With r2SCAN, we obtain for the point defect N_O (6-fold site) in tetragonal Na6S2O9 (I4/mmm) (1-in-18 replacement) a reflectance at 589 nm of 4.926 %, a refractive index at 589 nm of 1.570, an extinction coefficient at 589 nm of 0.006, a refractive index at 193 nm of 1.619 and an extinction coefficient at 193 nm of 0.103.
Calculations on monoclinic Ti15Te11Br (Cm) with r2SCAN+SOC yield a density of states within about 0.4 eV of the Fermi level of 0.806 states/eV per atom.
Calculations on the rhombohedral Fe2PtNi(11-20) surface (R-3m) (6.5-Å-thick slab) with r2SCAN yield a surface energy of 2.00 J/m2.
With SevenNet-0 (machine-learned potential), we obtain for the point defect Mo_Ti in NiAs-type titanium(II) selenide (1-in-18 replacement) a substitution energy of 1.60 eV.
Calculations on the tetragonal zirconium trialuminide(100) surface (8.0-Å-thick slab) with PBEsol yield a work function of 4.32 eV. Experiment gives ZrAl3 (phase not stated) a work function of 3.31 eV (1400 K, approximate).
Calculations on the (010) surface of InGa3PSb3 (P1) (4.3 Å film) with r2SCAN yield a surface energy of 0.40 J/m2.
With HISS, we obtain for the hexagonal IrCo2(11-20) surface (P-6m2) (6.5-Å-thick slab) (remark: not the ground state) a calculated band gap of 0.00 eV.
With SOGGA, we obtain for hexagonal Nb3MoCo3 (P6mm) a volume of 13.7 Å³/atom.